DFT results

[transition-state theory on r2SCAN+rVV10] β-Si3N4(0001) with 6.0 OH and 6.0 NH per nm², reaction O-H* + RuO4 → O-RuO3(OH)*, 1.50 nm² cell, gas at 10 Pa (remark: this method missed its lab check on sticking probabilities; the slab has a lower form): Arrhenius E_a of the reaction from the adsorbed state at 250 °C = 1.20 eV, base-10 logarithm of the Arrhenius A factor for reaction from the adsorbed precursor state in s⁻¹ at 250 °C = 12.3, log10[k(250 °C)/s⁻¹] for the adsorbed precursor state reacting = 0.7, lg(k_rev/s⁻¹), T = 250 °C = 11.0, log10(r_fwd / s⁻¹) per site at 250 °C, reverse reaction neglected = -6.7
[transition-state theory on r2SCAN+rVV10] bare (111) face of copper, reaction SiMe3(NHSiMe3) → C6H18NSi2* + H* (by C-H scission; SiMe3(NHSiMe3) = hexamethyldisilazane), lateral cell area 0.88 nm², under 10 Pa of gas (remark: this method missed its lab check on sticking probabilities; crowded by its periodic images): Arrhenius E_a of the reaction from the adsorbed state at 250 °C = 1.13 eV, base-10 logarithm of the Arrhenius A factor for reaction from the adsorbed precursor state in s⁻¹ at 250 °C = 11.5, log10[k(250 °C)/s⁻¹] for the adsorbed precursor state reacting = 0.6, lg(k_rev/s⁻¹), T = 250 °C = 4.6, log10 of the fraction of impinging molecules that react at 250 °C = -8.3
[transition-state theory on rev-vdW-DF2//r2SCAN+rVV10] bare (0001) face of ruthenium, reaction MoCl5 → MoCl4* + Cl* at a full inhibitor layer of trimethoxy(propyl)silane (bound by Si(nPr)(OMe)3 → SiC6H15O3* + ½ H2; 1.9 per nm²), less one molecule per cell,, lateral cell area 1.57 nm², under 10 Pa of gas (remark: not checked against measurements; with estimated vibrations): Arrhenius E_a of the reaction from the adsorbed state at 400 °C = 0.22 eV, log10[k(400 °C)/s⁻¹] for the adsorbed precursor state reacting = 11.5, log10(r_fwd / s⁻¹) per site at 400 °C, reverse reaction neglected = 4.1
[transition-state theory on ωB97M-V//r2SCAN+rVV10] amorphous SiO2 with 4.1 OH per nm², reaction O-H* + MoO2Cl2 → O-MoO2Cl* + HCl at a full inhibitor layer of butyltrihydroxysilane (bound by Si(nBu)(OH)3 + H* → SiC4H11O2* + H2O; 2.8 per nm²), less one molecule per cell,, 1.45 nm² cell, gas at 10 Pa (remark: not checked against measurements; one patch of a glass that a learned potential made; the slab has a lower form; with estimated vibrations): Arrhenius E_a of the reaction from the adsorbed state at 400 °C = 0.59 eV, log10[k(400 °C)/s⁻¹] for the adsorbed precursor state reacting = 8.8, lg(k_rev/s⁻¹), T = 400 °C = 9.0, activation energy from the local Arrhenius slope for gaseous product desorption at 400 °C = 0.42 eV, log10 of the first-order rate constant for desorption of the gaseous product in s⁻¹ at 400 °C = 13.1, log10 of the fraction of impinging molecules that react at 400 °C = -1.7
[transition-state theory on HSE06-D3(BJ)//r2SCAN+rVV10] amorphous HfO2 with 6.7 OH per nm², reaction O-H* + Hf(OtBu)4 → O-Hf(OtBu)3* + tBuOH (Hf(OtBu)4 = tetrakis(tert-butoxo)hafnium) at a full inhibitor layer of acetic acid (bound by AcOH + OH* → C2H3O2* + H2O; 6.7 per nm²), less one molecule per cell,, 1.19 nm² cell, gas at 10 Pa (remark: not checked against measurements; a higher saddle may lie on the way; a surface atom is drawn up, over an unknown barrier; an unconfirmed saddle; crowded by its periodic images; one patch of a glass that a learned potential made; with estimated vibrations): Arrhenius E_a of the reaction from the adsorbed state at 250 °C = 1.48 eV, log10[k(250 °C)/s⁻¹] for the adsorbed precursor state reacting = -1.1
[transition-state theory on rev-vdW-DF2//r2SCAN+rVV10] bare (110) face of tungsten, reaction Hf(MeCp)2Me(OMe) → Hf(MeCp)2(OMe)* + Me* (Hf(MeCp)2Me(OMe) = methoxo(methyl)bis(methylcyclopentadienyl)hafnium) at a full inhibitor layer of (dimethylamino)trimethylsilane (bound by SiMe3(NMe2) → SiC5H14N* + ½ H2; 2.0 per nm²), less one molecule per cell,, lateral cell area 1.48 nm², under 10 Pa of gas (remark: not checked against measurements; from a constrained structure, not a true saddle; with estimated vibrations): Arrhenius E_a of the reaction from the adsorbed state at 250 °C = 0.35 eV, log10[k(250 °C)/s⁻¹] for the adsorbed precursor state reacting = 9.7, lg(k_rev/s⁻¹), T = 250 °C = 8.5, log10(r_fwd / s⁻¹) per site at 250 °C, reverse reaction neglected = 4.1
[transition-state theory on HSE06-D3(BJ)//r2SCAN+rVV10] Cu2O(100) with 5.6 bridging OH per nm² (a model of copper's native oxide), reaction [C2H5O]* + Ru(EtCp)2 → EtCp* + [C2H5O]Ru(EtCp) (Ru(EtCp)2 = bis(ethylcyclopentadienyl)ruthenium) at a full inhibitor layer of ethanol (bound by EtOH + OH* → C2H5O* + H2O; 5.6 per nm²), 1.43 nm² cell, gas at 10 Pa (remark: not checked against measurements; from a constrained structure, not a true saddle; with estimated vibrations): Arrhenius E_a of the reaction from the adsorbed state at 250 °C = 6.11 eV, log10[k(250 °C)/s⁻¹] for the adsorbed precursor state reacting = -44.8, log10 of the fraction of impinging molecules that react at 250 °C = -58.4
[transition-state theory on HSE06-D3(BJ)//r2SCAN+rVV10] H-terminated Si(110) (one H per top-layer Si atom), reaction Si-H* + SiH3Me → Si-SiH2Me* + H2 (SiH3Me = methylsilane), lateral cell area 1.25 nm², under 10 Pa of gas (remark: r2SCAN+rVV10 missed its lab check on sticking probabilities; a lower path may exist): Arrhenius E_a of the reaction from the adsorbed state at 250 °C = 2.38 eV, log10[k(250 °C)/s⁻¹] for the adsorbed precursor state reacting = -11.1, lg(k_rev/s⁻¹), T = 250 °C = -13.1, log10 of the fraction of impinging molecules that react at 250 °C = -24.0
[transition-state theory on optB88-vdW//r2SCAN+rVV10] a-Al2O3 (7.2 OH/nm²), reaction O-H* + Ru(tmm)(CO)3 → O-Ru(CO)3(tmm·H)* (Ru(tmm)(CO)3 = tricarbonyl(trimethylenemethane)ruthenium) at a full inhibitor layer of (dimethylamino)trimethylsilane (bound by SiMe3(NMe2) + H* → SiC3H9* + C2H7N; 2.7 per nm²), lateral cell area 1.11 nm², under 10 Pa of gas (remark: not checked against measurements; one patch of a glass that a learned potential made; the slab has a lower form; with estimated vibrations): Arrhenius E_a of the reaction from the adsorbed state at 250 °C = 2.69 eV, log10[k(250 °C)/s⁻¹] for the adsorbed precursor state reacting = -13.9, lg(k_rev/s⁻¹), T = 250 °C = 5.5, log10(r_fwd / s⁻¹) per site at 250 °C, reverse reaction neglected = -20.1
[transition-state theory on rev-vdW-DF2//r2SCAN+rVV10] (110)-oriented Mo with a (2×1) superstructure of O in threefold hollows (one O per two surface Mo atoms), reaction BuSH → SBu* + H* (by S-H scission, on the surface's metal atoms; BuSH = butanethiol), lateral cell area 1.12 nm², under 10 Pa of gas (remark: this method missed its lab check on sticking probabilities; with estimated vibrations): Arrhenius E_a of the reaction from the adsorbed state at 250 °C = 0.26 eV, log10[k(250 °C)/s⁻¹] for the adsorbed precursor state reacting = 10.2, lg(k_rev/s⁻¹), T = 250 °C = 0.8, log10 of the fraction of impinging molecules that react at 250 °C = 0.0
[transition-state theory on r2SCAN+rVV10] hydroxylated monoclinic ZrO2(-111), with 4.5 bridging OH per nm², reaction O-H* + Zr(NMe2)4 → O-Zr(NMe2)3* + HNMe2 (Zr(NMe2)4 = tetrakis(dimethylamido)zirconium) at a full inhibitor layer of acetic acid (bound by AcOH + OH* → C2H3O2* + H2O; 4.5 per nm²), less one molecule per cell,, 1.33 nm² cell, gas at 10 Pa (remark: not checked against measurements; an unconfirmed saddle; with estimated vibrations): Arrhenius E_a of the reaction from the adsorbed state at 250 °C = 0.02 eV, base-10 logarithm of the Arrhenius A factor for reaction from the adsorbed precursor state in s⁻¹ at 250 °C = 13.1, log10[k(250 °C)/s⁻¹] for the adsorbed precursor state reacting = 12.9, lg(k_rev/s⁻¹), T = 250 °C = 11.4, log10 of the fraction of impinging molecules that react at 250 °C = 0.0
[transition-state theory on rev-vdW-DF2//r2SCAN+rVV10] bare TiN(100), reaction [C2H2N3]* + MoO2Cl2 → Cl* + [C2H2N3]MoO2Cl* at a full inhibitor layer of 1,2,4-triazole (bound by triazole → C2H2N3* + ½ H2; 5.6 per nm²), less one molecule per cell,, 1.78 nm² cell, gas at 10 Pa (remark: not checked against measurements; with estimated vibrations): Arrhenius E_a of the reaction from the adsorbed state at 400 °C = 1.18 eV, log10[k(400 °C)/s⁻¹] for the adsorbed precursor state reacting = 4.4, log10(r_fwd / s⁻¹) per site at 400 °C, reverse reaction neglected = -1.1